With HSE06, we obtain for the yttrium nickel oxide Y2NiO4 [I4/mmm, tetragonal] a max. atomic spin moment ms of 1.630 μ_B.
Calculations on CuBa2Si2O7 [P-42_1m, tetragonal] (external pressure of 6 GPa) with HSE06 yield a max. atomic spin moment ms of 0.780 μ_B.